DFT results

1. rhombohedral InGaZnO4 (R3m) with V substituting for 11.1% of the Zn (1.4×10²¹ dopants per cm³), Ga and Zn on distinct layers, neutral supercell dopants, host r2SCAN lattice constants, m site symmetry: r2SCAN (remark: not checked against measurements; the cell's shape limits the site symmetry) mean nearest-neighbor distance of V 1.992 Å, shortest nearest-neighbor distance of V 1.922 Å, longest nearest-neighbor distance of V 2.200 Å, displacement of V from the lattice site 0.14 Å, mean nearest-neighbor distance of the replaced atom in the undoped host 1.987 Å
2. amorphous mixed oxide of indium, gallium and zinc in the atomic proportions 1:4:1, O atom (bonded to 2 Ga and 1 Zn; 3.56 Å from the defect) at interstitial H (charge +1; as a hydroxyl; nearest metals Zn at 2.5 Å, Ga at 2.5 Å, Ga at 2.6 Å, Zn at 2.6 Å and Ga at 2.7 Å): r2SCAN (remark: not checked against measurements; a learned potential made the glass; without the cell's charged background, about 0.2 eV higher per unit of positive charge; with the core hole its sign may differ) initial-state O 1s binding-energy shift (relative to its element's mean in the defect-free film) 0.07 eV, initial-state O 1s binding-energy shift (relative to the same atom without the defect) 0.12 eV
3. cyclo-C(CH)CHCHCHCH adsorption structure on Rh(100): RPBE//rev-vdW-DF2 (remark: the same calculation in rev-vdW-DF2 missed its lab check) formation energy (against CH4(g) and H2(g)) 6.93 eV
4. InGaZnO4 in P2/m, W on Ga's site, Ga and Zn ordered in rows, charge +1, spin 1, about Cs symmetry: DD-PBE0 on HSE06 geometries net spin on all the Ga atoms 0.03 electrons, net spin on all the In atoms 0.02 electrons, net spin on all the O atoms 0.46 electrons, net spin on all the W atoms 1.48 electrons, net spin on all the Zn atoms 0.02 electrons
5. dinickel silicide in Pnma, potassium impurity atoms dissolved, chemical-potential range limited by precipitation of the pure elements or by vacancies forming spontaneously, without other compounds as competing phases: PBEsol on r2SCAN geometries (remark: the same calculation in r2SCAN missed its lab check; this route is in doubt) equilibrium activation energy of diffusion by Ni vacancies, from its most stable site (Ni-rich) 4.29 eV, equilibrium activation energy of diffusion by Ni vacancies, from its most stable site (Si-rich) 1.40 eV
6. (101) surface of α-cristobalite SiO2 with 4.9 Q³ silanols per nm², reaction O-GaCl2* + H2O → O-GaCl(OH)* + HCl (co-reactant's ligand exchange; following O-H* + GaCl3 → O-GaCl2* + HCl; the grafted Ga is bonded to one O and one OH of the surface), calculated in a cell of 1.63 square nanometers: transition-state theory on RPBE//r2SCAN+rVV10 (remark: r2SCAN+rVV10 missed its lab check on barriers; a higher saddle may lie on the way) log10 of the rate constant of crossing the barrier in s⁻¹ (from the adsorbed state, 400 °C) 2.6
7. bond-breaking step IrH(PF3)4* → Ir(PF3)4* + hydrogen adatom on iridium (111) with a preadsorbed PF3 density of 1.9 nm⁻², 1.61 nm² of surface per periodic cell: harmonic transition-state theory on RPBE//rev-vdW-DF2 (remark: an adsorbed state may be short-lived; only a state on top of the layer, and a chemisorbed one may have been missed; no saddle, as the path falls straight to the products; may be too fast, as any rise to the separated fragments isn't counted; further bonds break past the saddle; the reactant is unbound in this method, so this means little) log10 of the forward rate constant in s⁻¹ (200 °C) -3.2, log10 of the forward rate constant in s⁻¹ (300 °C) -0.7, log10 of the forward rate constant in s⁻¹ (400 °C) 1.1
8. non-crystalline In2O3, O atom (bonded to 4 In at 2.08 to 2.51 Å), quenched sample no. 6, free of defects: LAK on r2SCAN geometries (remark: such values missed their lab check; a learned potential made the glass) quadrupole coupling C_Q of ¹⁷O 2.57 MHz
9. amorphous mixed oxide of indium, gallium and zinc in the atomic proportions 1:1:2, Zn atom (bonded to 4 O; 2.70 Å from the defect) at interstitial H (charge +1; as a hydroxyl; nearest metals Ga at 2.5 Å, In at 2.7 Å, Zn at 2.7 Å, Zn at 2.7 Å and Zn at 2.9 Å): HSE06 on r2SCAN geometries (remark: such values missed their lab check; a learned potential made the glass) quadrupole coupling C_Q of ⁶⁷Zn 29.6 MHz
10. CH3CHCH2* scission to CH2CHCH2* + H* on Si-terminated PtSi (011) (axis convention b < a < c) precovered by 15.8 Si nm⁻², 1.58 nm² of surface per periodic cell: harmonic transition-state theory on rev-vdW-DF2 (remark: this method missed its lab check on clean surfaces' barriers; the surface itself rearranges; the layer rearranges into a lower form than its reference; an adsorbed state may be short-lived; the barrier may be too high, as the path starts above the reactants' lowest state; the search may have missed a lower arrangement of the layer) log10 of the backward rate constant in s⁻¹ (300 °C, per site at unit coverages) -1.2
11. hydroxylated monoclinic HfO2(001) surface (7.6 bridging OH/nm²), surface Hf atom (bonded to 6 O, and to O of the adsorbate; 1.0 Å below the adsorbate-free surface's top heavy atom) beside the adsorbed product of the step O-Hf(C5H5)(NMe2)2* + H2O → O-Hf(C5H5)(NMe2)(OH)* + HNMe2 (earlier: HfCp(NMe2)3 binds at O-H and loses NMe2 as HNMe2), surface coverage 0.95 nm⁻²: PBEsol ΔSCF on r2SCAN+rVV10 geometries (remark: its lab check passed, but had no case like this; its calibration, in a metal, may not carry over; the product may have lower forms; less sure for a transition metal in a compound) core-level Hf 4f7/2 binding energy (from the vacuum level of the adsorbate-free surface, calibrated to one measured line) 21.05 eV
12. ZrO2 (polar orthorhombic, No. 29) doped with Ga and V on 3.12% and 3.12% of the cation sites respectively, relaxed lattice parameters and positions (zero stress), one Zr30GaVO64 SQS, no configurational averaging: PBEsol (remark: not checked against measurements) lattice constant a 5.271 Å, lattice constant b 5.038 Å, lattice constant c 5.062 Å
13. reaction Ti(N(CH3)2)3Cp(g) + 2 SiH3N(CH3)2(g) → TiSi2(s) + CpH(g) + 3 HN(CH3)2(g) + 2 CH3NCH2(g) + 2 H2(g): r2SCAN+rVV10//rev-vdW-DF2 (remark: this method missed its lab check, putting depositions too far uphill) electronic reaction energy 3.67 eV, reaction free energy with each gas at 1 bar (200 °C) 0.21 eV, reaction free energy with each gas at 1 bar (300 °C) -0.48 eV, reaction free energy with each gas at 1 bar (400 °C) -1.16 eV
14. MgZnSe2 in P-4m2, In on Mg's site, an ordered alloy: DD-RSH-CAM distance from the In atom to its nearest neighbour, Se (charge +1) 2.56 Å, displacement of the In atom from the lattice site (charge +1) 0.00 Å, distance from the In atom to its nearest neighbour, Se (charge -1) 2.73 Å, displacement of the In atom from the lattice site (charge -1) 1.21 Å
15. [VOF(H2O)4]⁺(aq) = [VOF(OH)(H2O)3](aq) + H⁺(aq): ωB97M-V/C-PCM//B3LYP-D4 with no outer waters and a literature proton hydration energy (remark: the same calculation in ωB97M-V/SMD missed its lab check) pKa at 25 °C 2.0
16. monoclinic zirconia, vanadium-for-zirconium substitution, charge -1, spin 1, about C1 symmetry, nucleus: Zr with 7 O at 2.08 to 2.27 Å, 3.42 Å from the atom with the most spin: PBEsol on HSE06 geometries net spin on the atom (in its Voronoi cell) 0.004 electrons
17. GaN(10-10), with one NH2 on each top Ga and one H on each top N, reaction NH2* + N2H4 → NHNH2* + NH3 (surface group's replacement), 0.99 nm² cell: transition-state theory on HSE06-D3(BJ)//r2SCAN+rVV10 (remark: not checked against measurements; a lower path may exist) log10 of the rate of crossing the barrier in s⁻¹ (from the gas at 1 Torr, per free site, 100 °C) -16.9, log10 of the rate of crossing the barrier in s⁻¹ (from the gas at 1 Torr, per free site, 200 °C) -13.1, log10 of the rate of crossing the barrier in s⁻¹ (from the gas at 1 Torr, per free site, 300 °C) -10.6, log10 of the rate of crossing the barrier in s⁻¹ (from the gas at 1 Torr, per free site, 400 °C) -8.8, log10 of the rate constant of crossing the barrier in s⁻¹ (from the adsorbed state, 100 °C) -12.7, log10 of the rate constant of crossing the barrier in s⁻¹ (from the adsorbed state, 200 °C) -7.4
18. HfZrO4 in Pc, Rh on Hf's site, net spin 0 μB at charge -3 and 1 μB at charge -4, in a metastable form at charge -3: r2SCAN (remark: it has rearranged away from the named sites; one charge is never the lowest (negative U); such barriers missed their lab check, and real ones can be far lower) classical capture barrier from the configuration-coordinate curves (electron capture at charge -3) 0.10 eV
19. F overlayer of adatoms on Al-terminated NiAl(100), 1.0 nm² of surface per periodic cell: RPBE//rev-vdW-DF2 (remark: not checked against measurements) mean formation energy per adsorbate (16.1 per nm², against F2(g)) -4.13 eV
20. the reaction Mo(CH2CHCH2)Cp(CO)2* → Mo(CH2CHCH)Cp(CO)2* + H* on Mo(110) precovered with 4.6 O per nm², 1.75 nm² cell: harmonic transition-state theory on optB88-vdW//rev-vdW-DF2 (remark: the same calculation in rev-vdW-DF2 missed its lab check on clean surfaces' barriers; may be too fast, as any rise to the separated fragments isn't counted) log10 of the forward rate constant in s⁻¹ (200 °C) 8.8, log10 of the forward rate constant in s⁻¹ (300 °C) 9.6, log10 of the forward rate constant in s⁻¹ (400 °C) 10.2
21. Ti2CN in I41/amd, O bound to the N vacancy: PBEsol on rescaled r2SCAN geometries (remark: not checked against measurements; the lowest interstitial has a host atom off its site, which may take a high barrier to reach; in the undisturbed crystal it would dissolve less, bind to vacancies much more strongly and perhaps move faster) log10 of the vacancies per host atom needed to trap half of the O (100 °C) -67.4, log10 of the vacancies per host atom needed to trap half of the O (400 °C) -37.3, log10 of the vacancies per host atom needed to trap half of the O (800 °C) -23.3
22. bare Ru(0001), band of the C-H stretch of CH3 bonded to N (the higher in wavenumber of 2 such; 2 modes per cell) at the reacting site before the step NMe2* → NMe* + CH3* (earlier: NMe2 is adsorbed alone), 1.0 nm² cell: rev-vdW-DF2 (remark: such values missed their lab check in r2SCAN+rVV10) harmonic wavenumber (intensity-weighted mean) 2899 cm-1
23. SiH2N(CH3)2–H bond-breaking step SiH3N(CH3)2* → SiH2N(CH3)2* + H* on Si-terminated NiSi2(111) with 1.7 PF3 nm⁻² preadsorbed, 1.15 nm² of surface per periodic cell: RPBE//rev-vdW-DF2 (remark: the barrier may be too high, as the path starts above the reactants' lowest state; the saddle has no imaginary mode on a rigid slab) energy of the transition state less that on the clean surface, both relative to the gas -0.06 eV
24. bare (100) face of TiN, C atom (bonded to 3 H and C; one of 4 alike) of intact adsorbed Si(OEt)4, surface coverage 0.86 nm⁻²: r2SCAN on r2SCAN+rVV10 geometries Bader charge of C (ground state) -0.02 e, range of the initial-state C 1s shifts over the like atoms (highest less lowest) 0.16 eV